Calculated properties

- SrAlInSnO6 in R3: r2SCAN+D3(BJ) ⟨ε_∞⟩ 3.209, directionally averaged long-wavelength refractive index 1.791, birefringence (n_e − n_o) -0.160
- FrAuS in Cmcm: DFT-PBEsol (remark: doubtful) ⟨ε_∞⟩ 4.996, directionally averaged long-wavelength refractive index 2.235
- LiIrSe2 in R-3m, -1.5% biaxial strain parallel to (11-20): DFT-r2SCAN (remark: doubtful) ⟨ε_∞⟩ 11.46, directionally averaged long-wavelength refractive index 3.385
- MgZn2Se2Te in Cm: DFT-PBEsol ⟨ε_∞⟩ 6.896, directionally averaged long-wavelength refractive index 2.626
- TlHF2 in R-3m: N12 ⟨ε_∞⟩ 2.303, directionally averaged long-wavelength refractive index 1.518, birefringence (n_e − n_o) -0.018
- ordered AgAlSe1.5Te0.5 in C2, under biaxial strain of -3% in the (001) plane, other dimensions fixed: DFT-PBEsol (remark: doubtful) ⟨ε_∞⟩ 7.910, directionally averaged long-wavelength refractive index 2.812
- PbTi2SnO6 in Amm2, +1.2% biaxial strain parallel to (001): DFT-PBEsol (remark: doubtful) ⟨ε_∞⟩ 6.913, directionally averaged long-wavelength refractive index 2.629
- KSrRhF6 in P312, +1.5% biaxial strain in the (11-20) plane, other dimensions held: DFT-PBEsol ⟨ε_∞⟩ 2.388, directionally averaged long-wavelength refractive index 1.545
- ordered AuGaSe0.5S1.5 in Cm: DFT-PBEsol ⟨ε_∞⟩ 7.328, directionally averaged long-wavelength refractive index 2.707
- Mg2SnGeAs4 in I-4: DFT-PBEsol (remark: doubtful) ⟨ε_∞⟩ 12.17, directionally averaged long-wavelength refractive index 3.489
- TiGeN2O in Cc: r2SCAN+D3(BJ) ⟨ε_∞⟩ 4.584, directionally averaged long-wavelength refractive index 2.141
- NaZnBN2 in I-4m2: DFT-PBEsol ⟨ε_∞⟩ 3.884, directionally averaged long-wavelength refractive index 1.971
- Sc2Bi3Sb3S12 in R3: DFT-r2SCAN ⟨ε_∞⟩ 8.865, directionally averaged long-wavelength refractive index 2.977
- BaSr4N2S2 in C2/m: DFT-PBEsol (remark: doubtful) ⟨ε_∞⟩ 6.159, directionally averaged long-wavelength refractive index 2.482
- CsK4CuO2S in P4/mmm: DFT-PBEsol (remark: doubtful) ⟨ε_∞⟩ 3.369, directionally averaged long-wavelength refractive index 1.836
- CdHe2TiF6 in Fm-3m: DFT (LDA) ⟨ε_∞⟩ 2.480, directionally averaged long-wavelength refractive index 1.575, birefringence (n_e − n_o) 0.000
- Ca2ZnH3O3F3 in Cm: DFT-PBEsol ⟨ε_∞⟩ 2.458, directionally averaged long-wavelength refractive index 1.568
- ordered Cs0.5Rb0.5KZnO2 in Amm2: AM05 ⟨ε_∞⟩ 2.949, directionally averaged long-wavelength refractive index 1.717
- ordered Ga0.5Al0.5P0.25Sb0.25As0.5 in Fmm2: DFT-r2SCAN ⟨ε_∞⟩ 10.23, directionally averaged long-wavelength refractive index 3.198
- ordered Ga0.75Al0.25P0.5As0.5 in P3m1, uniaxially strained by +2.4% along [1-100]: DFT-PBEsol (remark: doubtful) ⟨ε_∞⟩ 11.12, directionally averaged long-wavelength refractive index 3.335
- InGaAlBAs3N in P1: DFT-PBEsol (remark: doubtful) ⟨ε_∞⟩ 14.59, directionally averaged long-wavelength refractive index 3.820
- AlGaS3 in Cc: DFT-r2SCAN ⟨ε_∞⟩ 4.978, directionally averaged long-wavelength refractive index 2.231
- Mg2Sn2Se3Te in Cm, on the lattice of Mg2Pb2Se3Te: DFT-PBEsol (remark: doubtful) ⟨ε_∞⟩ 17.18, directionally averaged long-wavelength refractive index 4.145
- NaIn2I3 in Immm, -1.5% biaxial strain in the (010) plane: DFT-r2SCAN ⟨ε_∞⟩ 5.631, directionally averaged long-wavelength refractive index 2.373